HISS+SOC run on YGaOSe2 (P4/nmm) finished: calculated direct band gap = 2.048 eV, hole effective mass (harmonic mean over directions) = 0.499 m_e
PBEsol run on TaRu3Al2 (P4/mmm) finished: elastic stiffness coefficient c33 = 409.6 GPa, elastic stiffness coefficient c44 = 108.4 GPa, Poisson's ratio (Voigt–Reuss–Hill average) = 0.278, polycrystalline longitudinal elastic wave velocity vl = 6.154 km s⁻¹, transverse acoustic velocity vT in polycrystalline form = 3.415 km s⁻¹, θD from the mean sound velocity = 469.5 K
PBEsol run on Y4Te3SeS3 (C2) finished: maximum zone-centre phonon frequency ω_max of the modelled cell = 315.8 cm^-1
r²SCAN run on LaPd2Si (R-3m) finished: density = 7.826 g/cm³, mean nearest-neighbour (NN) spacing = 2.682 angstrom, unit-cell edge length a = 4.247 angstrom, c lattice constant = 15.48 angstrom, average distance from the Si site to its 6 nearest neighbors = 2.529 angstrom
PET-OMat-S (machine-learned potential) run on Zr3Au2Ga (P4/mmm) finished: E_form = -0.5 eV per atom
N12-SX run on Cu2HgIn2SeS4 (Cm) (remark: doubtful: it includes the strain energy of another functional's geometry) finished: E_mix (ref. Cu2HgIn2S5 and Cu2HgIn2Se5, both Cm) = 4.651 meV/atom
TPSS run on FeIr5 (Cmmm), ε_[100] = +2.4%, uniaxial finished: magnetic moment = 0.0 μB per atom
PBEsol run on KInO2 (P63/mmc) (remark: without LO-TO splitting) finished: top zone-centre optical mode = 495 cm^-1
r2SCAN+SOC run on Ti2VAu (P42/mmc) finished: DOS within ~0.2 eV of EF = 0.763 states/eV per atom
rVV10 run on Ca3Bi2Se6 (R-3m) finished: incompressibility = 42 GPa
HSE06 run on La4CuAu2Ge (Pmm2) finished: V/N = 27 Å^3/atom
optB86b-vdW run on Y2Co4SiGeAs2 (Amm2) finished: magnetic moment = 0.2 μB per atom
PBEsol run on AgIn2AlF6 (Fm-3m) finished: V/N = 15 Å^3/atom
HSE06 run on HfMnAu4 (P4/mmm) finished: V/N = 18 Å^3/atom
MACE-MPA-0+D3(BJ) (machine-learned potential) run on Sn3SSe5 (R3) (remark: without LO-TO splitting) finished: top zone-centre optical mode = 270 cm^-1
r²SCAN run on Ba3Zr2PbO9 (P-3m1), -0.75% biaxial strain in the (0001) plane finished: calculated bandgap = 3.4 eV